First-principles data

At the DFT-PBE level, the orthorhombic NbO₄Ti (100) surface [Cmmm] (13.2 Å film) shows an E_vac − EF of 4.81 eV. At the DFT-PBEsol level, a nanosheet of tetragonal CuO₂Sn [P4mm] (1 layer) (remark: doubtful) shows an E_vac − EF of 5.29 eV. According to DFT-PBEsol, the (100) surface of PdPtGeSi [Pmn21] (3.6 Å film) has an E_vac − EF of 4.81 eV. According to DFT-PBE, a (101) film of AgAu (about 10 Å thick ({111} on the underlying cubic axes), with Pt for the outermost Ag) has an E_vac − EF of 5.45 eV. According to DFT-PBEsol, the WC-type MoN (112̄0) surface (4.3 Å film) has an E_vac − EF of 4.16 eV. In experiments on MoN (phase not stated), the work function is 5.33 eV (capacitor top electrode material). At the DFT-PBEsol level, a (001) film of W (about 8 Å thick, with In for the outermost W) shows an E_vac − EF of 4.51 eV. At the DFT-PBEsol level, the monoclinic C₄HfNb₂Ti (010) surface [C2/m] (4.7 Å film) shows an E_vac − EF of 3.89 eV. According to DFT-PBEsol, a (001) film of TiRuGe (about 12 Å thick (on the ordered crystal's own axes)) has an E_vac − EF of 3.92 eV. At the DFT-PBEsol level, the (010) surface of C54 TiSi2 [Fddd] (10.2 Å film) shows an E_vac − EF of 4.67 eV. When TiSi2 (Fddd) is measured, the work function is 4.1 eV. According to optB88-vdW, the orthorhombic Si₄TiZr (010) surface [Amm2] (3.6 Å film) has an E_vac − EF of 4.54 eV. At the RPBE level, a nanosheet of NbSe₇Ta₂TeV (remark: doubtful) shows an E_vac − EF of 4.72 eV. According to PBE+D3, a sheet of α-AgF2 [Pbca] (1 layer) has an E_vac − EF of 7.43 eV. According to r2SCAN+rVV10, the monoclinic B₈CrMn (100) surface [C2/m] (8.1 Å film) has an E_vac − EF of 5.49 eV. At the DFT (r2SCAN) level, a (001)-oriented slab of BV (about 9 Å thick) shows an E_vac − EF of 3.92 eV. According to DFT (LDA), the tetragonal AuPd (100) surface [P4/nmm] (7.2 Å film) has an E_vac − EF of 5.38 eV. According to PBE+D3(BJ), a sheet of TiSn3Se8 [P2/m] (1 layer) (remark: doubtful) has an E_vac − EF of 5.88 eV.